When the (11-20) surface plane of Hf2ZrNbN4 [R-3m, no. 166] (7.9 Å film) is calculated with DFT (r2SCAN), the surface formation energy is 2.76 J m⁻². We ran MACE-MPA-0 (machine-learned potential) on V9W [P21/m, no. 11] and found that its Hill shear modulus is 34.84 GPa, its VRH-averaged elastic modulus E is 98.71 GPa, its Voigt-Reuss-Hill Poisson ratio ν_VRH is 0.416, its aggregate compressional wave velocity V_P is 5.575 km/s, its transverse sound velocity v_t of the polycrystalline aggregate is 2.109 km/s and its Debye temperature from elastic constants is 298.3 K. When the (11-20) surface plane of InAl3P2Sb2 [P3m1, no. 156] (6.3 Å film) is calculated with DFT (r2SCAN), the IP is 5.36 eV. We ran HSEsol on the (100) surface of ScGeTaO6 [P42nm] (4.6 Å film) and found that its calculated VBM–CBM gap is 5.35 eV. We ran HSE12s on the (10-10) surface of NbMnAs [P-62m] (22.3 Å film) (remark: not the ground state) and found that its calculated VBM–CBM gap is 0.00 eV. We ran r2SCAN+D3(BJ) on Pt on the Pd site (Pt_{Pd}) in HfPd2Te6 [P-3m1, no. 164] (1 in 8) and found that its DOS near E_F (about ±0.4 eV) is 0.449 states/eV per atom. When the (001) surface plane of Pd2Al [Pnma, no. 62] (3.9 Å film) is calculated with mTASK, the vacuum work function is 4.00 eV. We ran rev-vdW-DF2 on a neutral Sb monovacancy (V_{Sb}) (site 3 of 4) in a sheet of ordered Sb2S0.5Te2.5 (20-atom cell, from the pure elements) (remark: doubtful: it includes the strain energy of another functional's geometry) and found that its formation enthalpy is 1.92 eV. When a neutral Te antisite on the S site (Te_{S}) (site 2 of 4) in In3GaS4Te2 [Cm, no. 8] (30-atom cell, from the pure elements) is calculated with hybrid DFT (HSE06) (remark: doubtful: it includes the strain energy of another functional's geometry), the formation enthalpy is 0.49 eV. When the (001) surface plane of Au2Ag8In [C2/m, no. 12] (12.5 Å film) is calculated with hybrid DFT (HSE06) (remark: doubtful: it includes the strain energy of another functional's geometry), the surface formation energy is 1.01 J m⁻². We ran r2SCAN+SOC on the (010) surface plane of MnP-type iridium monosilicide [Pnma, no. 62] (8.1 Å film) and found that its DOS near E_F (about ±0.2 eV) is 0.448 states/eV per atom. When LaYNi7 [R3m] is calculated with r2SCAN+rVV10 (remark: doubtful: it includes the strain energy of another functional's geometry), the enthalpy of formation is -0.29 eV atom⁻¹. When K on the La site (K_{La}) in La2AuZnSi2 [P-6m2, no. 187] (1 in 8) is calculated with hybrid DFT (HSE06), the substitutional energy is 2.48 eV. When the (010) surface of K2TlBr3 [Immm] (6.5 Å film) is calculated with DFT (PBEsol), the IP is 5.53 eV. When the (100) surface plane of Ta2WMn [Pmma, no. 51] (8.9 Å film) is calculated with BEEF-vdW, the DOS near E_F (about ±0.2 eV) is 0.865 states/eV per atom. When the (10-10) surface of Ga2AlAs3 [P31m] (6.0 Å film) is calculated with DFT (r2SCAN), the IP is 5.62 eV. When a 2D slab of In8TeS2Se5 [Pm, no. 6] (1 layer) is calculated with HSE06+D3, the calculated VBM–CBM gap is 2.35 eV. When the (100) surface plane of CaIrB [C2/m, no. 12] (10.5 Å film) is calculated with DFT (r2SCAN), the surface formation energy is 1.90 J m⁻². When Al on the Co site (Al_{Co}) in La5Co2Te [Fmmm, no. 69] (1 in 8) is calculated with DFT (r2SCAN), the DOS near E_F (about ±0.4 eV) is 0.948 states/eV per atom. When the (10-10) surface plane of Mg3La3PdAu2 [P-62m, no. 189] (20.1 Å film) is calculated with DFT (PBEsol), the surface formation energy is 1.10 J m⁻². We ran HISS on RuAl12 [Im-3, no. 204] and found that its DOS near E_F (about ±0.4 eV) is 0.216 states/eV per atom. When Ti3Sn2N5 [C2/m] is calculated with BEEF-vdW (remark: doubtful: it includes the strain energy of another functional's geometry), the enthalpy of formation is -0.54 eV atom⁻¹. We ran hybrid DFT (HSE06) on Na on the Nb site (Na_{Nb}) in NbCo2 [Fd-3m, no. 227] (1 in 8) and found that its DOS near E_F (about ±0.4 eV) is 0.489 states/eV per atom, its near-E_F spin polarization is 7.99 % and its largest local spin magnetic moment μ_spin is 2.144 μB. We ran HISS on Sb on the Al site (Sb_{Al}) in w-aluminium nitride (1 in 36) and found that its calculated largest energy gap near the Fermi level is 3.695 eV and its calculated energy of the lowest unoccupied state relative to the highest occupied state is 3.695 eV. When undoped AlN (wurtzite, P63mc) is measured, the band gap is 6.23 eV (direct).